Sr4MnF10 [I4/m] / r2SCAN+U (remark: without LO-TO splitting) / maximum zone-center phonon frequency (no LO-TO splitting): 359 cm-1
MgIn2GeO6 [R3] / DFT-r2SCAN (remark: without LO-TO splitting) / maximum zone-center phonon frequency (no LO-TO splitting): 666 cm-1